First-principles data

## B₁₂SbP (R3m)
WC results
remark: doubtful: it includes the strain energy of another functional's geometry
enthalpy of mixing ΔH_mix from the R3̄m end members B₆Sb and B₆P: 22.98 meV atom⁻¹